Computed values

Formula	Space group	Case	Theory	Remark	D(E) averaged from about 0.4 eV below to about 0.4 eV above EF [states/eV per atom]
Sc₅Te₃	P3̄1m, no. 162	In-on-Sc substitution (In_Sc) (5-fold site), site fraction 1/30	optB88-vdW	-	0.874
Ti₂WMoSe₈	Imm2, no. 44	As-on-Se substitution (As_Se) (site 3 of 4), site fraction 1/16	DFT-r2SCAN	-	0.242
MgAg₈Sn₂	P1̄, no. 2	-	HISS	-	0.232
TiRh₄Zn₂Ge	P4/mmm, no. 123	Si-on-Ge substitution (Si_Ge), site fraction 1/4	DFT-HSE06	-	0.226
Ta3WO6	R3	Ti substituting for Ta (site 3 of 3), 1 in 12	r²SCAN+D3(BJ)	doubtful: the cells may differ in a second way, such as a distortion that only some of them made, so their differences needn't come from the stated change	0.398
Si2GeSn	Imm2	neutral Si vacancy (next to 1 Ge, 1 Si and 2 Sn), 32-atom cell	DFT-r2SCAN	-	0.150
Ti4GaC2As	P-6m2	Ta substituting for Ti (site 2 of 2), 1 in 16	r²SCAN+SOC	-	0.454
Sc₅CuZn₄	P4/mmm, no. 123	neutral missing Sc atom (v_Sc) (site 1 of 3), 40-atom host supercell	MVS	-	0.698